Simulation summary

Compound	Case	Theory	Remark	Result
gas-phase reaction ZnEt2(C2H4) → ZnEt2 + C2H4	-	PBE0-D3(BJ)	a ligand is only loosely held	Zn-C bond length to the leaving ligand in the reactant 3.172 Å; overall Wiberg-Mayer bond order between the leaving ligand and the rest of the complex 0.00; Q_Bader(L), L = leaving ligand, reactant geometry 0.02 e; ΔE_elec for dissociation into unrelaxed fragments 19 kJ mol⁻¹
the gas-phase reaction ZnMePh → ZnMe + Ph	-	PBE0-D3(BJ)	-	Zn-C bond length to the leaving ligand in the reactant 1.921 Å; overall Wiberg-Mayer bond order between the leaving ligand and the rest of the complex 0.51; relaxed force constant of the bond that breaks 239 N/m; Q_Bader(L), L = leaving ligand, reactant geometry -0.44 e; ΔE_elec for dissociation into unrelaxed fragments 360 kJ mol⁻¹
gas-phase reaction Zn(dmp)2 → Zn(dmp) + dmp	dmp: 3-dimethylaminopropyl	PBE0-D3(BJ)	-	Zn-C bond length to the leaving ligand in the reactant 1.984 Å; Zn-N bond length to the leaving ligand in the reactant 2.370 Å; overall Wiberg-Mayer bond order between the leaving ligand and the rest of the complex 0.56; Q_Bader(L), L = leaving ligand, reactant geometry -0.44 e; ΔE_elec for dissociation into unrelaxed fragments 370 kJ mol⁻¹
the gas-phase reaction ZnHPh → ZnH + Ph	-	PBE0-D3(BJ)	-	Zn-C bond length to the leaving ligand in the reactant 1.920 Å; overall Wiberg-Mayer bond order between the leaving ligand and the rest of the complex 0.47; relaxed force constant of the bond that breaks 242 N/m; Q_Bader(L), L = leaving ligand, reactant geometry -0.43 e; ΔE_elec for dissociation into unrelaxed fragments 359 kJ mol⁻¹
gas-phase reaction ZnMe2 → ZnMe + Me	-	PBE0-D3(BJ)	-	Zn-C bond length to the leaving ligand in the reactant 1.926 Å; overall Wiberg-Mayer bond order between the leaving ligand and the rest of the complex 0.55; relaxed force constant of the bond that breaks 230 N/m; Q_Bader(L), L = leaving ligand, reactant geometry -0.41 e; ΔE_elec for dissociation into unrelaxed fragments 352 kJ mol⁻¹
gas-phase reaction Zn(CF3)2 → Zn(CF3) + CF3	-	PBE0-D3(BJ)	-	Zn-C bond length to the leaving ligand in the reactant 1.975 Å; overall Wiberg-Mayer bond order between the leaving ligand and the rest of the complex 0.49; relaxed force constant of the bond that breaks 209 N/m; Q_Bader(L), L = leaving ligand, reactant geometry -0.47 e; ΔE_elec for dissociation into unrelaxed fragments 309 kJ mol⁻¹